DFT results

An O atom (bonded to 2 In and 1 Ga; 3.14 Å from the defect) at interstitial H (charge -1; as a hydroxyl; nearest metals Ga at 2.6 Å, In at 2.9 Å, In at 3.0 Å, Ga at 3.8 Å and Zn at 3.8 Å) in reduced-density amorphous InGaZnO₄ (ρ = 4.75 g cm⁻³) was studied in r²SCAN (remark: such values missed their lab check; a learned potential made the glass; metals trap two of the electrons, and in HSE06 such forms are almost never as stable as charge +1), where its C_Q (e²qQ/h) of ¹⁷O equals 5.73 MHz and its asymmetry η_Q of the quadrupole coupling tensor equals 0.30.